Simulation summary

At the r²SCAN+U shifted to the HSE06 gap level, tetragonal PdNiLiF₆ in P4₂nm shows a calculated absorption onset energy minus bandgap of 0.06 eV, a direct absorption onset at α = 10 μm⁻¹ of 3.32 eV, a linear absorption coefficient (direct transitions, 589 nm) of 0.00 per μm and a limiting efficiency of a 0.5-micrometre-thick solar cell based on the direct absorption spectrum of 4.4 %.